interstitial H in amorphous In-Zn oxide (In:Zn = 1:5), 24 sampled sites that can trap electrons, Fermi level at the conduction band minimum
functional: DD-PBE0
remark: a learned potential made the glass
share of sites whose stable charge is +1: 100 %